Calculated properties

harmonic transition-state theory on r2SCAN+rVV10//rev-vdW-DF2 gives the bond scission of adsorbed CF₃ that gives CF₂* and F* on iridium (100) (remark: the same calculation in rev-vdW-DF2 missed its lab check on barriers) a log10 of the rate constant of the forward reaction in s⁻¹ at 200 °C of 9.9, a log10 of the rate constant of the forward reaction in s⁻¹ at 300 °C of 10.4, a log10 of the rate constant of the forward reaction in s⁻¹ at 400 °C of 10.7 and a log10 of the site-normalized backward rate constant in s⁻¹ at unit coverages, 300 °C of 6.1.
DD-RSH-CAM predicts that Pt_Y in monoclinic Al₃N₄Y (space group Cm) (chemically ordered alloy) has a nearest-neighbour distance dNN of Pt (neighbour: N), charge -3 of 2.04 angstrom and a displacement of Pt from the lattice site in charge state -3 of 0.75 angstrom.
ωB97X-D3(BJ) predicts that the gas-phase MoF₅···SiH₂I₂ adduct formed prior to ligand exchange to MoF₄I and SiH₂FI (spin doublet) has an entropy relative to the separated reactants at 298 K and 1 bar of -165.6 J/(mol K), a Hirshfeld fragment charge (first reactant) of -0.23 e and a net spin population (α − β) on the first reactant moiety of 0.99.
r2SCAN+rVV10 on rev-vdW-DF2 geometries gives an ordered monolayer of the phosphonic acid C6H6F9O3P (R-PO(OH)2 → RPO3H* + H*, R = 1H,1H,2H,2H-perfluorohexyl, H* on a surface anion) on TiO₂ (anatase, (101) surface, no adsorbates) (molecular coverage 2.58 nm⁻², 1 per periodic cell) (remark: this kind of calculation missed its lab check; such changes were mostly too negative) a coating-induced work function change Δφ from the vacuum level shift under flat-band conditions of 0.01 eV.
rev-vdW-DF2 predicts that the reaction AlCpCl2* → AlCpCl* + Cl* on Al-terminated Ni2Al3(10-11) has a length of the breaking Al-Cl bond in the transition state of 3.14 angstrom, a transition-state imaginary-mode wavenumber with immobile slab atoms, sign dropped of 80 cm^-1, a net Bader charge of the adsorbate at the transition state of -2.67 e and a ZPE correction to Ea,fwd of -0.07 eV.
PBEsol ΔSCF on r2SCAN+rVV10 geometries gives a surface Al atom (bonded to 3 O, and to Cl of the adsorbate; 0.2 Å below the adsorbate-free surface's top heavy atom) beside reacted ZrCl4 (split into Cl3Zr (on Al and O) and Cl (on Al)) on bare a-Al₂O₃ (0.90 nm⁻² coverage) (remark: its lab check passed, but had no case like this; one small patch, and a learned potential made the glass; its calibration, in a metal, may not carry over; other products may be lower) a BE(Al 2p3/2) relative to E_vac of the surface prior to adsorption (single-line experimental calibration) of 80.27 eV.
HISS predicts that a Si vacancy containing 3 H atoms close to the interface between Si₄O₅N₂ and the underlying Si(001) (1.0 Å from interface 1 on the Si side) (remark: one site in one model; shallow levels aren't counted) has an equilibrium trap charge state with EF at Ev of Si of 1 e and a defect charge state with the Fermi level at the Si conduction band edge of -1 e.
RPBE gives a 3-atom Mn cluster on bare TiC(100) (lowest form found, unreacted with the surface) (remark: the same calculation in r2SCAN+rVV10 missed its lab check) an Eb/n relative to isolated adatoms (positive = attractive) of 0.66 eV, an energy required to detach a single atom from the cluster onto the bare surface as an isolated adatom of 1.04 eV and a cluster binding energy per atom with respect to atoms in vacuum (> 0 if bound) of 2.19 eV.
harmonic transition-state theory on RPBE//rev-vdW-DF2 predicts that H loss from SiH₃Cl* to give SiH₂Cl* and H* on the Si-terminated (101̄2) facet of TaSi₂ already carrying 6.5 I adatoms per nm² (supercell area of 1.53 nm²) (remark: the surface itself rearranges; an adsorbed state may be short-lived; the barrier may be far too high, as the path may not begin at the reactant's lowest pose; the layer rearranges into a higher form than its reference, and a lower one may exist; the search may have missed a lower arrangement of the layer; getting through the layer probably has a higher barrier; the reactant is unbound in this method, so this means little) has a log10 of the rate constant of the forward reaction in s⁻¹ at 200 °C of -8.3, a log10 of the rate constant of the forward reaction in s⁻¹ at 300 °C of -5.0 and a log10 of the rate constant of the forward reaction in s⁻¹ at 400 °C of -2.7.
HSE06 on r2SCAN geometries predicts that 4H-SiC (P63mc) with Pb on 2.78% of the Si sites (1.3×10²¹ cm⁻³) (periodic array of neutral dopants, site beside 4 C (hexagonal), at the undoped r2SCAN lattice, site symmetry 3m, no spin-orbit coupling) (remark: not checked against measurements; another form is close in energy, and other methods may prefer it) has a ΔE of the lowest split CBM level (doped minus undoped) of 0.006 eV, a fraction of conduction-band-edge spectral weight in the lowest of the split levels of 80 %, a conduction band edge shift ΔEc on doping (second-lowest split level) of 0.206 eV and a spectral weight of the second-lowest CBM-derived level of 16 %.
r2SCAN+rVV10 gives t-Hf₀.₅Zr₀.₅O₂:Mg (P42/nmc) with 6.25% Mg on the cation sublattice and 3.12% charge-compensating V_O on the O sublattice (epitaxially strained to the (111) plane of the polar phase at -2% biaxial strain, in its own lowest-energy orientation, single Hf₁₅Zr₁₅Mg₂O₆₂ SQS) (remark: this method missed its lab check; the tetragonal cell is distorted, and is tetragonal only on average) a relative energy with respect to the ferroelectric Pca2_1 film of -14.7 meV per formula unit.
r2SCAN ΔSCF on HSE06 geometries predicts that a Si atom (bonded to 1 O at 1.69 Å and 3 Si at 2.35 to 2.36 Å; 1.8 Å from the defect's centre; 0.7 Å into the Si from the interface) at a regular Si-Si bond with added H (charge -1; 0.3 Å into the amorphous SiO2 from the interface) in a stack of SiO₂/Si(001) stack (remark: atoms' shifts narrowly missed their lab check; one small model of the interface; the passivant doesn't stay bonded at the defect; the frozen core made Si's shifts 12% too large in test molecules) has a ΔEB(Si 2p) relative to the same atom in the defect-free system of -0.41 eV.
detailed balance with unit sticking on rev-vdW-DF2 predicts that a NO surface species on C54-TiSi₂(131) with Si and Ti in the outermost layer (axis lengths a < b < c) (remark: this method missed its lab check on binding energies) has a log10(k_des/s⁻¹) at 200 °C of -22.2, a log10(k_des/s⁻¹) at 300 °C of -15.3 and a log10(k_des/s⁻¹) at 400 °C of -10.5.
CCSD(T)//ωB97X-D3(BJ) predicts that the gas-phase dissociative ionization e⁻ + SnCl2(OiPr) → SnCl(OiPr)⁺ + Cl + 2 e⁻ (remark: not checked against measurements) has a thermodynamic threshold energy at 0 K of 11.00 eV.
harmonic transition-state theory on optB88-vdW//rev-vdW-DF2 predicts that the reaction Pt(MeCp)(CH3)3* + H* → Pt(MeCp)(CH3)2* + CH4* on Pt(111) (remark: the same calculation in rev-vdW-DF2 missed its lab check on barriers; an adsorbate's ring lies on the surface, and has nearly left its metal) has a log10 of the site-normalized backward rate constant in s⁻¹ at unit coverages, 300 °C of -14.2.
r2SCAN+rVV10//rev-vdW-DF2 gives ZrSi₂(s) formation via ZrI₄(g) + 2 Si₂H₆(g) → ZrSi₂(s) + 2 SiI₂(g) + 6 H₂(g) (remark: this method missed its lab check, putting depositions too far uphill) a reaction energy from total electronic energies of 3.16 eV, a Gibbs free energy change at 200 °C for gaseous reactants and products each at 1 bar of 0.19 eV, a Gibbs free energy change at 300 °C for gaseous reactants and products each at 1 bar of -0.36 eV and a Gibbs free energy change at 400 °C for gaseous reactants and products each at 1 bar of -0.92 eV.
RPBE predicts that intergranular diffusion of H along the Σ5 (210)[001] symmetrical tilt boundary in fcc Ag (remark: the same calculation in r2SCAN missed its lab check) has a ΔE_sub of H relative to the most stable H state there of 0.12 eV and an interstitial H energy relative to the most stable H site there of 0.00 eV.
rev-vdW-DF2 predicts that the reaction Ta(NH3)Cp(CO)2* → TaCp(CO)2* + NH3* on N-terminated ε-TaN(10-11) (remark: further bonds break past the saddle) has a length of the breaking Ta-N bond in the transition state of 3.09 angstrom, a transition-state imaginary-mode wavenumber with immobile slab atoms, sign dropped of 160 cm^-1, a net Bader charge of the adsorbate at the transition state of -1.23 e and a ZPE correction to Ea,fwd of -0.06 eV.
harmonic transition-state theory on RPBE//rev-vdW-DF2 gives the reaction SiH3N(CH3)2* → SiH2N(CH3)2* + H* on Si-terminated PtSi(011) (axes b < a < c) precovered with 3.8 N(CH3)2 per nm² (supercell area of 1.58 nm²) (remark: any barrier to entering the layer is left out; may be too fast, as any rise to the separated fragments isn't counted) a log10 of the reactive sticking probability at 300 °C, assuming no blocking by the layer of -24.8.
r2SCAN on PBEsol geometries gives randomly placed Zn atoms on Mo sites in cubic Mo (space group Im3̄m) (3.0 defects per 100 lattice sites) a density of states at the Fermi level of 0.53 states/(eV atom).
PBEsol on r2SCAN geometries gives Ga migration by the vacancy mechanism in OsAl (space group Pm-3m) (on Os's site, paired with a vacancy of Os, rich limits set by the pure elements or spontaneous vacancies, ignoring other compounds) (remark: the same calculation in r2SCAN missed its lab check; an upper bound; diffusion in real samples may be far faster) an Os-rich activation energy for diffusion via equilibrium vacancies of 4.29 eV and an Al-rich activation energy for diffusion via equilibrium vacancies of 3.59 eV.
r²SCAN predicts that an O atom (bonded to 4 Zn; 3.81 Å from the defect) at an O vacancy (charge 0; the missing O was bonded to 2 In and 2 Zn; nearest metals Zn at 1.8 Å, In at 2.2 Å, In at 2.2 Å, Zn at 2.4 Å and Zn at 3.1 Å) in amorphous In-Zn oxide (In:Zn = 1:3) (remark: such values missed their lab check; a learned potential made the glass; it may ionize in a larger cell) has a ¹⁷O C_Q of -1.81 MHz and an EFG tensor asymmetry of 0.45.
r2SCAN ΔSCF on r2SCAN+rVV10 geometries predicts that a C atom (bonded to O and Co, and to O of the surface; one of 2 alike) of intact adsorbed CoCp(CO)2 on bare monoclinic HfO2(001) (coverage 0.95 per nm²) (remark: not checked against measurements; the surface is metastable, as it has a lower form; a bond of the surface opens; less sure, as electrons probably drifted into a level that the hole pulls down) has a core-level C 1s binding-energy shift (relative to C bonded to O and Co in gaseous CoCp(CO)2) of -0.14 eV and a final-state (screening) part of the C 1s shift (relative to C bonded to O and Co in gaseous CoCp(CO)2) of -1.76 eV.
HISS predicts that an N vacancy with 2 H atoms added near the interface between Si₃N₄ and the polar faces of GaN (1.4 Å into the GaN from its (0001) gallium-face interface with Si₃N₄ (interface 1)) (remark: one site in one model; the passivant doesn't stay bonded at the defect; its depth differs with its charge; not checked against measurements) has a passivation reaction energy relative to H₂ molecules, with the Fermi level at GaN midgap (negative if exothermic) of -0.45 eV.
HSE06 predicts that the Y_Zr-N_O associate in HfO₄Zr (space group Pc) (polar orthorhombic phase, Hf and Zr in alternate (001) planes, charge +1, spin 1/2, on the O site with 2 Hf and 1 Zr at a mean 2.11 Å, about C1 symmetry, nucleus: O with 2 Hf at 2.06 to 2.24 Å, 1 Zr at 2.15 Å and 1 Y at 2.34 Å, 2.77 Å from the atom with the most spin) has a principal component of A(¹⁷O) with the smallest absolute value of -0.91 MHz, a principal component of A(¹⁷O) with the second-largest magnitude of -0.95 MHz, a ¹⁷O principal hyperfine coupling constant (largest in magnitude) of -6.89 MHz and a core-polarisation term of the isotropic ¹⁷O HFCC of 1.28 MHz.
r²SCAN predicts that an added Al atom in a-Hf₂Si₂O₅N₂ (charge state +1, EF at midgap, averaged over the lowest-energy site of each cell) (remark: not checked against measurements; a learned potential made the glass; charge or spin leaves the guest in some cells) has a solution energy with bulk aluminum as the reference state of -1.20 eV and an E_sol (ref. free Al atom) of -4.79 eV.
LAK ΔSCF on r2SCAN geometries predicts that the O atom (of those within 4 Å) whose 1s level changes most at an O vacancy (charge +2) in a-InGaZnO₄ cooled at a rate of 270 × 10¹² K/s (remark: not checked against measurements; a learned potential made the glass; without the cell's charged background, about 0.2 eV higher per unit of positive charge; some sites aren't minima in HSE06; some sites include a lasting rearrangement of the glass) has an average O 1s binding energy shift of 34 sites with respect to the O average in the defect-free film of 0.60 eV, an O 1s BE shift vs. the defect-free film's O mean (lowest of 34 sites) of -0.99 eV and an O 1s core-level binding energy shift relative to the O average in the defect-free film (maximum over 34 sites) of 1.42 eV.
G0W0@ωB97X-D3(BJ)//ωB97X-D3(BJ) predicts that gaseous Te(OH)(OtBu) (name: (tert-butoxo)(hydroxo)tellurium) (remark: not checked against measurements) has a binding energy of occupied level 14, counted from the highest, with levels of like energy grouped of 18.1 eV, a binding energy of occupied level 15, counted from the highest, with levels of like energy grouped of 20.2 eV, a binding energy of occupied level 16, counted from the highest, with levels of like energy grouped of 22.5 eV, a binding energy of occupied level 17, counted from the highest, with levels of like energy grouped of 25.0 eV and a binding energy of occupied level 18, counted from the highest, with levels of like energy grouped of 30.6 eV.
LAK on r2SCAN geometries gives an In atom (bonded to 7 O; 3.65 Å from the defect) at an O vacancy with one H 2.1 Å away (charge -1; as H on metal; the missing O was bonded to 3 In; the metals nearest to the vacant site are In at 1.6 Å, In at 1.8 Å, In at 2.1 Å, In at 3.6 Å and In at 3.8 Å) in amorphous In₂O₃ (remark: such values missed their lab check, which had only other elements; a learned potential made the glass; it may ionize in a larger cell; metals trap two of the electrons, and in HSE06 such forms are almost never as stable as charge +1) a ¹¹⁵In nuclear quadrupole coupling constant (C_Q) of 104 MHz.
r2SCAN+rVV10 predicts that the reaction O-H* + Zr(NMe2)4 → O-Zr(NMe2)3* + HNMe2 (first ligand exchange) on Ge(100)-(2×1), with one OH and one H on each dimer, and every OH on the same side of the row (1.28 nm² cell) has a zero-point energy correction to the adsorption energy before reaction of 0.02 eV and a zero-point energy correction to the reaction energy from the separated reactants to the separated products of 0.05 eV.
r2SCAN ΔSCF on r2SCAN+rVV10 geometries predicts that a surface As atom (bonded to Ga and In, and to N of the adsorbate; 1.2 Å above the adsorbate-free surface's top heavy atom) beside reacted NF3 (split into F2N (on As) and F (on Ga and In)) on clean In₀.₅Ga₀.₅As(110) slab (0.69 nm⁻² coverage) (remark: its lab check passed, but had no case like this; the alloy is an ordered stand-in; its calibration, in a metal, may not carry over; other products may be lower) has a BE(As 3d5/2) relative to E_vac of the surface prior to adsorption (single-line experimental calibration) of 46.03 eV.
HSE06 on r2SCAN+rVV10 geometries predicts that monoclinic (P21/c) Hf0.5Zr0.5O2 (clamped to the polar phase's (101) plane at -2% biaxial strain, in its own lowest orientation, one quasi-random Hf16Zr16O64 cell) (remark: not checked against measurements; the monoclinic phase is strongly distorted) has an offset of the highest occupied level from that of the polar Pca2_1 film, aligned at the anions of -0.13 eV and a conduction band edge relative to that of the polar Pca21 film, with levels aligned at the anions of 0.11 eV.